DFT results

According to PBEsol, PbBe7S5Se3 [P3m1] has a V/N of 16.9 Å^3/atom.
According to vdW-DF3-opt1, Sc4PdAg3 [P4/mmm] has a V/N of 18.9 Å^3/atom.
At the PBEsol level, CuPt-ordered In0.5Ga0.5P [R3m] (+2% isotropic strain within the (10-10) plane) shows a V/N of 23.3 Å^3/atom.
According to SG4, ordered Sn0.25Si0.75 [P-4m2] has a V/N of 23.0 Å^3/atom.
At the MS0 level, ordered CuIn0.5Al0.5O2 [P2/m] shows a V/N of 11.8 Å^3/atom.
According to r2SCAN, CdIn2GeN4 [I-42m] has a V/N of 14.3 Å^3/atom.
At the rVV10 level, ordered SiSbTe0.5Se2.5 [P1] (at a pressure of 2 GPa) shows a V/N of 26.7 Å^3/atom.
At the SevenNet-0 (machine-learned potential) level, RuRh2Pt [I-4m2] shows a V/N of 14.5 Å^3/atom.